r2SCAN+rVV10 run on cubic NiRuSc2 (space group Fm-3m), (110) facet, 4.4 Å thick layer finished: workfunction = 3.7 eV
MS-B86bl run on hexagonal Au2InLa3Mg3 (space group P-62m), (10-10) facet, 6.5 Å thick layer finished: workfunction = 2.6 eV
HISS run on Mn2Fe2Co (space group R3m), (11-20) surface, 4.8 Å film (remark: doubtful) finished: workfunction = 3.8 eV
HSE run on orthorhombic Co2SnZr2 (space group Cmmm), (110) facet, 11.2 Å thick layer finished: workfunction = 3.6 eV